First-principles data

PBEsol run on HgZn4Te5 (I-4m2, no. 119) finished: conduction-band effective mass = 0.06 m_e